Task: estimate the HSE06 result for a S substitutional on O in IGZO (P2/m) (with its cations ordered, on the O site with 2 Ga + 2 Zn neighbours at a mean 1.99 Å, net spin 1 μB at charge +3 and 0 μB at charge +2, in a metastable form at charge +3) (remark: one charge is never the lowest (negative U); an unsure charge correction).
Answer: transition level above valence band (+3/+2) 0.14 eV and transition level below conduction band (+3/+2) 2.88 eV

Q: What does binary-encounter-Bethe (BEB) theory on Hartree-Fock orbitals with an ωB97M-V threshold give for gaseous SiCl(SH) (name: chloro(sulfanyl)silicon) (remark: not checked against measurements)?
A: The total electron-impact ionization cross section at 10 eV is 0.116 Å², the total electron-impact ionization cross section at 12 eV is 0.697 Å², the total electron-impact ionization cross section at 15 eV is 2.11 Å², the total electron-impact ionization cross section at 20 eV is 4.76 Å², the total electron-impact ionization cross section at 30 eV is 7.99 Å² and the total electron-impact ionization cross section at 50 eV is 10.2 Å².

Q: What does harmonic transition-state theory on RPBE//rev-vdW-DF2 give for the reaction Ta((CH3)3CN)(NH3)* → Ta((CH3)3CNH)(NH2)* on N-terminated ε-TaN(10-11) (remark: a much lower path may exist)?
A: The log10 of the forward rate constant in s⁻¹ (200 °C) is 6.3, the log10 of the forward rate constant in s⁻¹ (300 °C) is 7.4, the log10 of the forward rate constant in s⁻¹ (400 °C) is 8.2 and the log10 of the backward rate constant in s⁻¹ (300 °C) is 3.2.

Q: What does PBEsol give for perovskite BiAlO3 (stress-free, space group R3c, pseudocubic axes a ≤ b ≤ c) (remark: not checked against measurements; the cell is polar, so this may be a frozen ferroelectric's response)?
A: The ionic polarization from formal charges is 50.2 μC/cm².

Task: estimate the scalar-relativistic r²SCAN result for a two-atom system of uncharged Ga and Sr in free space (lowest electronic state found, relative to the separate atoms) (remark: not checked against measurements).
Answer: interaction energy (0.25 Å apart) 11904.8 eV, interaction energy (0.3 Å apart) 7642.4 eV, interaction energy (0.35 Å apart) 5124.0 eV, interaction energy (0.4 Å apart) 3580.5 eV, interaction energy (0.45 Å apart) 2551.8 eV and interaction energy (0.5 Å apart) 1869.4 eV

Q: What does harmonic transition-state theory on RPBE//rev-vdW-DF2 give for the surface reaction CH3OH(a) → CH3(a) + OH(a) on Si-terminated MnP-structured RhSi(011) (axes b < a < c) (remark: a structure isn't fully relaxed)?
A: The log10 of the forward rate constant in s⁻¹ (200 °C) is 2.2, the log10 of the forward rate constant in s⁻¹ (300 °C) is 4.1, the log10 of the forward rate constant in s⁻¹ (400 °C) is 5.5, the log10 of the backward rate constant in s⁻¹ (300 °C, per site at unit coverages) is -12.7 and the log10 of the reaction probability per collision from the gas (300 °C) is -9.8.

Q: What does LAK + Boltzmann transport with a constant mean free path give for Heusler Cu2TiIn (Fm-3m) (r2SCAN structure) (remark: the same calculation in r2SCAN missed its lab check)?
A: The apparent carrier density from the size of the mean Hall coefficient at 295 K is 2.83 ×10²² cm⁻³ and the Hall mobility at 295 K per nm of mean free path is 1.78 cm²/(V s).

Q: What does HSE06 ΔSCF on r²SCAN geometries give for the N-Se pair (N_Si–Se_Si) in silicon (charge +1, atom: N with 3 Si at 1.83 to 1.84 Å, part of the defect) (remark: such values missed their lab check; one k-point can split like atoms by about 0.3 eV)?
A: The core-level N 1s binding-energy shift (relative to N on Si's site at charge -1) is 0.79 eV.

Task: estimate the rev-vdW-DF2 result for cyclo[C(CH2CH3)CH2CH2CH2CH]_ads → cyclo[C(CH2CH3)CH2CH2CHCH]_ads + H_ads at the Al/Ir-terminated IrAl(110) surface.
Answer: C-H distance in the transition state (breaking bond) 1.51 Å, magnitude of the transition state's imaginary frequency (rigid slab) 730 cm-1, net Bader charge on the adsorbate in the transition state -0.19 e and zero-point correction to the forward barrier -0.12 eV

Task: estimate the r²SCAN on HSE06 geometries result for the F-F pair (F_i–F_i) in 4H-silicon carbide (P6_3mc) (4H polytype, charge -1, spin 1/2, about Cs symmetry, nucleus: C with 4 Si at 1.85 to 1.89 Å, 2.65 Å from the atom with the most spin, mean of 2 alike) (remark: this charge is never the stable one; in a test radical the isotropic part was over 25% off the all-electron value).
Answer: isotropic ¹³C hyperfine coupling a 29.9 MHz and axial ¹³C hyperfine coupling b (A∥ = a + 2b) 3.77 MHz

Q: What does RPBE//rev-vdW-DF2 give for RuF4 adsorbed on Ru/Si-terminated CsCl-type RuSi(110) (remark: the same calculation in rev-vdW-DF2 missed its lab check on binding energies)?
A: The harmonic free energy of adsorption at 10 Pa (200 °C) is -0.79 eV, the harmonic free energy of adsorption at 10 Pa (300 °C) is -0.48 eV and the harmonic free energy of adsorption at 10 Pa (400 °C) is -0.18 eV.

Q: What does harmonic transition-state theory on optB88-vdW//rev-vdW-DF2 give for SiCl3I* → SiCl2I* + Cl* on the Si-terminated Mo3Si(110) surface (remark: the same calculation in rev-vdW-DF2 missed its lab check on barriers; DFT didn't follow the whole path)?
A: The log10 of the backward rate constant in s⁻¹ (300 °C, per site at unit coverages) is 0.0 and the log10 of the reaction probability per collision from the gas (300 °C) is 0.0.

Q: What does transition-state theory on r²SCAN+rVV10 give for the reaction SiH2(NEt2)2 → C8H21N2Si* + H* (by C-H scission; SiH2(NEt2)2 = bis(diethylamino)silane) at a full inhibitor layer of (dimethylamino)trimethylsilane (bound by SiMe3(NMe2) → SiC5H14N* + ½ H2; 2.0 per nm²) on clean Mo(110) surface (1.54 nm² cell, gas at 10 Pa) (remark: not checked against measurements; the inhibitors move aside, over an unknown barrier; with estimated vibrations)?
A: The log10 of the prefactor of the reaction from the adsorbed state in s⁻¹ (250 °C) is 11.7 and the log10 of the rate constant of the reaction from the adsorbed state in s⁻¹ (250 °C) is 2.5.

Q: What does RPBE give for OH adsorbed on bare Pt(111) (coverage 0.94 per nm², intact) (remark: the same calculation in r2SCAN+rVV10 missed its lab check)?
A: The adsorption energy (negative if bound) is -1.86 eV.

Q: What does RPBE on r²SCAN+rVV10 geometries give for a (001)-oriented ferroelectric KNbO3 film (P4mm) sandwiched between short-circuited ruthenium-terminated RuAl(001) electrodes (17 cation planes thick, ending in NbO2, CsCl-type RuAl strained to fit the film, abrupt single-domain model) (remark: the same calculation in r2SCAN+rVV10 missed its lab check; the electrode is strained by up to 5.8%; sensitive to the k-mesh; carriers spilled into the film in r2SCAN+rVV10, so barriers and fields reflect a pinned band edge, not the interface; includes any change in the interface's bonding)?
A: The change in the electron barrier on polarization switching (pointing away from the electrode minus toward it) is 0.77 eV.

Task: estimate the RPBE//r²SCAN+rVV10 result for the reaction O-Sn(NMe2)3* + OH → O-Sn(NMe2)2(OH)* + NMe2 (ligand's substitution by a radical; following O-H* + Sn(NMe2)4 → O-Sn(NMe2)3* + HNMe2; the grafted Sn is bonded to one O of the surface) on OH-terminated α-cristobalite SiO2(101), 4.9 single SiOH/nm² (1.63 nm² cell) (remark: not checked against measurements; an electron probably moves on adsorption; the surface has already gained unpaired spins).
Answer: adsorption energy before reaction (negative if bound) -1.47 eV